Q: What does PBEsol give for selenium incorporated on the sulfur sublattice in ZnGeCS in I2<sub>1</sub>2<sub>1</sub>2<sub>1</sub>, no. 24 (site fraction 1/8)?
A: The cell length a is 4.877 Å, the b-axis lattice constant is 4.998 Å, the unit cell dimension c is 10.21 Å, the mean dopant-site bond length (CN = 4) is 2.441 Å and the ΔV<sub>atom</sub>/V<sub>atom</sub> is 0.976 %.